{"compound": "tetragonal Y3Mg5", "space_group": "I4/mmm", "method": "PET-OMAD-S (machine-learned potential)", "shear modulus (Hill average) [GPa]": 19.00, "Young's modulus (Hill average) [GPa]": 49.11, "elastic constant C11 [GPa]": 78.53, "elastic constant C12 [GPa]": 2.73, "elastic constant C13 [GPa]": 36.38, "elastic constant C33 [GPa]": 46.42}